At the AM05 level, Au (#63) (at a (11-20) biaxial strain of +0.8%) (remark: doubtful) shows a density of states within about 0.4 eV of the Fermi energy of 0.291 states/eV per atom.
At the DFT (r2SCAN) level, Fe substituting for Co (site 1 of 2) in IrCo2NiSi4 (Pm) (1 in 8) shows a density of states within about 0.4 eV of the Fermi energy of 0.374 states/eV per atom.